Simulation summary

(11-20) Al$_{2}$Ta$_{4}$CN surface [P-3m1], d$_{slab}$ = 7.5 Å by PBEsol -> work function 3.8 eV
Hf2TiCrN4 [I-4m2] by r2SCAN (remark: doubtful) -> density of states within about 0.4 eV of the Fermi level 0.379 states/eV per atom
titanium(IV) selenide [C2/m], indium substitutional on titanium (In$_{\mathrm{Ti}}$), 1-in-12 replacement by r2SCAN+D3(BJ)-ATM -> density of states within about 0.4 eV of the Fermi level 0.200 states/eV per atom
Lu2Sc2InN5 [C2] by MACE-MPA-0 (machine-learned potential) -> formation energy -1.5 eV/atom
Ga$_{3}$ZnY$_{2}$ [P3m1] by PBEsol -> lowest optical phonon at the zone centre (negative if imaginary) 84.43 cm⁻¹
HfCu$_{2}$Rb$_{2}$Te$_{4}$ [C222] by r2SCAN -> volume 32 Å³/atom
(010) Zr$_{2}$MnIn$_{2}$S$_{6}$ surface [C2/m], d$_{slab}$ = 10.9 Å by HSE06 (remark: not the ground state) -> largest spin moment on one atom 4.444 μB
IrCs$_{4}$O$_{4}$ [C2/m] by LDA -> largest spin moment on one atom 1.519 μB